First-principles data

When the reaction MoO2Cl2 → MoO2Cl* + Cl* at a full inhibitor layer of (dimethylamino)trimethylsilane (bound by SiMe3(NMe2) + H* → SiC3H9* + C2H7N; 3.1 per nm²) on hydroxylated monoclinic HfO2(-111), with 2.3 terminal OH and 2.3 bridging OH per nm² (1.31 nm² cell, gas at 10 Pa) is calculated with transition-state theory on HSE06-D3(BJ)//r2SCAN+rVV10 (remark: not checked against measurements; from a constrained structure, not a true saddle; in the adsorbed product the ligand only bridges to the surface; the product can fall back, so it assumes a further step that takes 1 s; the top may be a constrained point on the way into the layer; the top of the way in, as none of the reaction's own was located; with estimated vibrations), the log10 of the net rate per site in s⁻¹, ignoring competing reactions (250 °C) is -7.9, the log10 of the net rate per site in s⁻¹, ignoring competing reactions (400 °C) is -9.1 and the log10 of the net rate per site in s⁻¹, ignoring competing reactions (550 °C) is -9.8.